Task: estimate the DFT-r2SCAN result for BiAlO3 (space group I4/mcm) (on the lattice of InAlO3).
Answer: average nearest-neighbor distance 1.945 Å and average of the 4 shortest interatomic distances from the Bi site 2.396 Å

Task: estimate the DFT-PBE result for wurtzite BeTe (space group P63mc) (+1.5% biaxial strain in the (0001) plane, other dimensions held).
Answer: average nearest-neighbor distance 2.473 Å, shortest Te–neighbor distance in the first coordination shell 2.473 Å and d_max from Te to its first coordination shell 2.478 Å

Task: estimate the DFT-PBE result for trigonal Ga₃NPAs (space group P3m1, No. 156) (+2.4% biaxial strain in the (11-20) plane, other dimensions held).
Answer: average nearest-neighbor distance 2.231 Å, shortest N–neighbor distance in the first coordination shell 1.995 Å and d_max from N to its first coordination shell 2.345 Å

Task: estimate the DFT-PBEsol result for an atomically thin sheet of cadmium fluoride (CdF₂).
Answer: average nearest-neighbor distance 2.243 Å, vertical distance between the top and bottom atoms 1.992 Å, a-axis lattice constant 3.481 Å and average of the 3 shortest interatomic distances from the F site 2.243 Å

Task: estimate the DFT-PBE result for monoclinic Na₅Sb₅P₆H₂ (space group Cm, No. 8) (+1.5% shear strain between [100] and [010]).
Answer: average nearest-neighbor distance 2.475 Å, shortest Na–neighbor distance in the first coordination shell 2.418 Å and d_max from Na to its first coordination shell 3.780 Å

Task: estimate the PBE+D3(BJ) result for Ti2S3Se (space group P3m1) (-2.4% biaxial strain in the (0001) plane, other dimensions held).
Answer: average nearest-neighbor distance 2.412 Å, shortest S–neighbor distance in the first coordination shell 2.374 Å and d_max from S to its first coordination shell 2.401 Å

Q: What does DFT-PBE give for monoclinic ordered Hf₀.₅Ti₀.₅Si (space group P2₁/m, No. 11) (+3.38% shear strain between [010] and [100])?
A: The average nearest-neighbor distance is 2.514 Å, the shortest Si–neighbor distance in the first coordination shell is 2.392 Å and the d_max from Si to its first coordination shell is 2.842 Å.

Task: estimate the DFT-PBEsol result for Ru5Co3Al8 (space group Pmmm) (+2.25% shear strain between [010] and [001]).
Answer: average nearest-neighbor distance 2.501 Å, shortest Ru–neighbor distance in the first coordination shell 2.525 Å and d_max from Ru to its first coordination shell 2.961 Å

Task: estimate the DFT-r2SCAN result for an atomically thin sheet of ordered In₀.₅Ga₀.₅S₀.₅Se₀.₅ (-0.5% biaxial strain in its plane).
Answer: average nearest-neighbor distance 2.497 Å, vertical distance between the top and bottom atoms 5.013 Å, shortest Ga–neighbor distance in the first coordination shell 2.399 Å and d_max from Ga to its first coordination shell 2.622 Å

Task: estimate the DFT-PBE result for TaNbC2 (space group P-6m2) (+2.4% biaxial strain in the (10-10) plane, other dimensions held).
Answer: average nearest-neighbor distance 2.248 Å, shortest Ta–neighbor distance in the first coordination shell 2.211 Å and d_max from Ta to its first coordination shell 2.363 Å

Q: What does DFT-PBE give for tetragonal ordered Sc₀.₅Al₀.₅N (space group P4/mmm, No. 123) (on the lattice of ScGaN2)?
A: The average nearest-neighbor distance is 2.206 Å and the average of the 6 shortest interatomic distances from the Al site is 2.213 Å.

Q: What does DFT-r2SCAN give for hexagonal Cu-Sn compound CuSn (space group P6₃/mmc, No. 194) (on the lattice of AuSn)?
A: The average nearest-neighbor distance is 2.839 Å and the average of the 8 shortest interatomic distances from the Cu site is 2.859 Å.

Q: What does DFT-PBE give for trigonal Ti₂CN (space group P3̄m1, No. 164) (on the lattice of Zr2CN)?
A: The average nearest-neighbor distance is 2.317 Å and the average of the 6 shortest interatomic distances from the Ti site is 2.331 Å.

Q: What does DFT-PBEsol give for an atomically thin sheet of InScSTe₂?
A: The average nearest-neighbor distance is 2.738 Å, the vertical distance between the top and bottom atoms is 6.511 Å, the a-axis lattice constant is 4.032 Å and the average of the 3 shortest interatomic distances from the Sc site is 2.513 Å.

Task: estimate the DFT-PBE result for cubic lanthanum selenide (LaSe) (space group Fm3̄m, No. 225) (on the lattice of LaS).
Answer: average nearest-neighbor distance 2.939 Å and average of the 6 shortest interatomic distances from the Se site 2.939 Å

Task: estimate the DFT-PBEsol result for hexagonal Nb-Ru compound NbRu (space group P6̄m2, No. 187) (on the lattice of NbCu).
Answer: average nearest-neighbor distance 2.726 Å and average of the 12 shortest interatomic distances from the Ru site 2.758 Å

Q: What does DFT-PBE give for orthorhombic WCrGe₂Si₂ (space group Amm2, No. 38) (+3% biaxial strain in the (001) plane, other dimensions held)?
A: The average nearest-neighbor distance is 2.606 Å, the shortest W–neighbor distance in the first coordination shell is 2.666 Å and the d_max from W to its first coordination shell is 2.732 Å.

Task: estimate the DFT-PBEsol result for 1T-PdTe₂ (+3.38% shear strain between [1-100] and [0001]).
Answer: average nearest-neighbor distance 2.684 Å, shortest Te–neighbor distance in the first coordination shell 2.684 Å and d_max from Te to its first coordination shell 2.703 Å

Task: estimate the DFT-PBEsol result for tetragonal SiSe₂ (space group I4̄2d, No. 122) (on the lattice of SiS2).
Answer: average nearest-neighbor distance 2.264 Å and average of the 2 shortest interatomic distances from the Se site 2.264 Å

Q: What does DFT-PBEsol give for trigonal PbGeSi (space group P3m1, No. 156) (on the lattice of SnGeSi)?
A: The average nearest-neighbor distance is 2.470 Å and the average of the 4 shortest interatomic distances from the Pb site is 2.639 Å.

Q: What does DFT-PBEsol give for trigonal gallium aluminum nitride (Ga₂AlN₃) (space group P3m1, No. 156) (+4.5% biaxial strain in the (0001) plane, other dimensions held)?
A: The average nearest-neighbor distance is 1.956 Å, the shortest Ga–neighbor distance in the first coordination shell is 1.971 Å and the d_max from Ga to its first coordination shell is 2.007 Å.

Q: What does DFT-PBEsol give for tetragonal magnesium titanium oxide (MgTiO₃) (space group I4/mcm, No. 140) (on the lattice of MgHfO3)?
A: The average nearest-neighbor distance is 2.095 Å and the average of the 6 shortest interatomic distances from the Ti site is 2.022 Å.

Q: What does DFT-PBEsol give for hexagonal ordered Sr₀.₅Ca₀.₅O (space group P6̄m2, No. 187) (+2% uniaxial strain along [1-100], other dimensions held)?
A: The average nearest-neighbor distance is 2.460 Å, the shortest Ca–neighbor distance in the first coordination shell is 2.439 Å and the d_max from Ca to its first coordination shell is 2.476 Å.

Task: estimate the DFT-PBEsol result for monoclinic lanthanum yttrium tantalum oxide (LaYTa₂O₈) (space group P2, No. 3) (+1.6% uniaxial strain along [001], other dimensions held).
Answer: average nearest-neighbor distance 1.999 Å, shortest Y–neighbor distance in the first coordination shell 2.305 Å and d_max from Y to its first coordination shell 2.580 Å

Q: What does DFT-PBEsol give for monoclinic ordered Cd₀.₂₅Zn₀.₇₅S₀.₈₇₅Se₀.₁₂₅ (space group Cm, No. 8) (+1.5% biaxial strain in the (010) plane, other dimensions held)?
A: The average nearest-neighbor distance is 2.377 Å, the shortest S–neighbor distance in the first coordination shell is 2.334 Å and the d_max from S to its first coordination shell is 2.553 Å.

Q: What does DFT-PBEsol give for an atomically thin sheet of BiSb₃Se₂Te₄ (+1% uniaxial strain along a shortest lattice vector, other dimensions held)?
A: The average nearest-neighbor distance is 2.973 Å, the vertical distance between the top and bottom atoms is 7.054 Å, the shortest Te–neighbor distance in the first coordination shell is 2.938 Å and the d_max from Te to its first coordination shell is 3.042 Å.

Task: estimate the PBE+D3(BJ) result for orthorhombic ordered Cd₀.₅Mg₀.₅BrI (space group Pmm2, No. 25) (+2.4% shear strain between [010] and [001]).
Answer: average nearest-neighbor distance 2.645 Å, shortest Cd–neighbor distance in the first coordination shell 2.636 Å and d_max from Cd to its first coordination shell 2.791 Å

Task: estimate the DFT-r2SCAN result for monoclinic ordered Ta₀.₇₅Nb₀.₂₅N (space group C2, No. 5) (+1.12% shear strain between [010] and [100]).
Answer: average nearest-neighbor distance 2.211 Å, shortest Nb–neighbor distance in the first coordination shell 2.215 Å and d_max from Nb to its first coordination shell 2.281 Å

Q: What does rev-vdW-DF2 give for hexagonal Ge₂Sb₂Te₅ (+1.8% shear strain between [11-20] and [0001])?
A: The average nearest-neighbor distance is 2.990 Å, the shortest Sb–neighbor distance in the first coordination shell is 3.005 Å and the d_max from Sb to its first coordination shell is 3.197 Å.

Q: What does DFT-r2SCAN give for Tl2SeBr6 (space group Fm-3m) (on the lattice of K2SeBr6)?
A: The average nearest-neighbor distance is 2.832 Å and the average of the 12 shortest interatomic distances from the Tl site is 3.709 Å.

Q: What does DFT-r2SCAN give for a sheet of Sn2SeTe (+1% biaxial strain in its plane)?
A: The average nearest-neighbor distance is 2.779 Å, the vertical distance between the top and bottom atoms is 3.111 Å, the shortest Sn–neighbor distance in the first coordination shell is 2.671 Å and the d_max from Sn to its first coordination shell is 3.268 Å.

Q: What does DFT-PBEsol give for orthorhombic Cs₂SiP₂ (space group Ibam, No. 72) (-1.5% uniaxial strain along [010], other dimensions held)?
A: The average nearest-neighbor distance is 2.745 Å, the shortest Si–neighbor distance in the first coordination shell is 2.278 Å and the d_max from Si to its first coordination shell is 2.278 Å.